First-principles data

compound  symmetry  case  method  result
MgZnSe2  P3m1  -1% biaxial strain in the (0001) plane  DFT-LDA  hole conductivity effective mass (directional harmonic mean) 0.323 m_e
B3 aluminum phosphide  -  +1% biaxial strain in the (001) plane, other dimensions held  revPBE+D3  hole conductivity effective mass (directional harmonic mean) 0.340 m_e; elastic strain energy 2.447 meV/atom; average in-plane stress (σ_xx + σ_yy)/2 (tensile > 0) 1.850 GPa